Q: What does DFT-HSE06 give for an O vacancy with added N near the interface of amorphous HfO2 on amorphous InGaZn4O7 (0.9 Å into the amorphous InGaZn4O7 from interface 2) (remark: one site in one model; the defect moves or rebonds away from this site; includes a wider rearrangement of the stack; this method missed its lab check)?
A: The ε(+5/+4) − E_VBM, a-InGaZn4O7 is 1.25 eV.